Compound	Symmetry	Method	Density [g/cm³]	Energy above competing phases [meV/atom]
titanium molybdenum nitride (TiMoN2)	No. 194	HSE06	7.48	237
Cr2P2O7	C2/m	r2SCAN+U	3.57	45